First-principles data

Formula  Symmetry  System  Theory  Remark  Result
SnSi$_{2}$CGe$_{2}$  P3m1  substitutional arsenic impurity at the germanium site (As$_\text{Ge}$) (3-fold site), biaxially strained by -2% in the ordered crystal's own (0001) plane, 1 out of 8  GGA-PBEsol  -  computed gap between filled and empty levels 0.000 eV
MoWSe$_{3}$Te  P3m1  neutral selenium-on-tungsten antisite (Se$_\text{W}$) (next to 6 Se), 36-atom host supercell  HSEsol  doubtful: the moment doesn't fit the electron count, so bands are partly filled on this k-mesh  computed gap between filled and empty levels 0.000 eV; net spin moment of the cell 0.501 μB; largest spin moment on one atom 0.227 μB
rhombohedral CrCl$_{3}$  -  neutral chlorine monovacancy (V$_\text{Cl}$), 32-atom host supercell  HSEsol  -  computed gap between filled and empty levels 0.446 eV; net spin moment of the cell 1 μB; largest spin moment on one atom 3.581 μB
ordered SnS0.25Se0.25Te0.5  No. 10  with -1.5% equibiaxial strain parallel to (001) in the ordered crystal's frame  HSE  -  computed gap between filled and empty levels 0.091 eV
SnC  P6$_{3}$mc  neutral tin monovacancy (V$_\text{Sn}$) (site 2 of 2), 32-atom host supercell  LAK  -  computed gap between filled and empty levels 0.000 eV
B$_{2}$AlAsSb$_{2}$  P3m1  substitutional germanium impurity at the arsenic site (Ge$_\text{As}$), substituted fraction x = 1/4  LDA  -  computed gap between filled and empty levels 0.000 eV; computed widest gap near the Fermi level 0.224 eV
wurtzite CdS  -  substitutional antimony impurity at the sulfur site (Sb$_\text{S}$), substituted fraction x = 1/18  PBE0  -  computed gap between filled and empty levels 1.198 eV; net spin moment of the cell 1 μB; largest spin moment on one atom 0.276 μB
ordered In$_{0.5}$Al$_{0.5}$O  P6$_{3}$/mmc  -  r²SCAN  -  computed gap between filled and empty levels 0.060 eV
Bi$_{3}$Te$_{2}$S  P$\bar{3}$m1  neutral sulfur-on-bismuth antisite (S$_\text{Bi}$) (next to 3 S), 36-atom host supercell  r2SCAN+D4  -  computed gap between filled and empty levels 0.000 eV
AlIn$_{2}$As$_{2}$Sb  P3m1  neutral indium monovacancy (V$_\text{In}$) (next to 4 As), 24-atom host supercell  GGA-PBEsol  -  computed gap between filled and empty levels 0.000 eV
GaInPSb  P3m1  -  HSE  doubtful: the step to a band edge, which was taken from another method's bands, may not hold here  computed gap between filled and empty levels 0.000 eV
PbSrBa$_{2}$O  P4/mmm  substitutional zirconium impurity at the strontium site (Zr$_\text{Sr}$), 25% Zr-doped, under +3.6% (001) epitaxial strain  PBE0  -  computed gap between filled and empty levels 0.000 eV
HgCdSSe  R3m  substitutional arsenic impurity at the selenium site (As$_\text{Se}$), 14.3% As doping  rev-vdW-DF2  -  computed gap between filled and empty levels 0.000 eV
Cu2ZnGeSe4  I-4  -  TPSS  -  computed gap between filled and empty levels 0.177 eV
tetragonal SrC2  I4/mmm  neutral C vacancy, 48-atom cell  GGA-PBE  -  computed gap between filled and empty levels 0.000 eV
tetragonal PbTiO3  P4mm  Ga substituting for Pb, 25% Ga  HSE  -  computed gap between filled and empty levels 1.301 eV; net spin moment of the cell 1 μB; largest spin moment on one atom 0.412 μB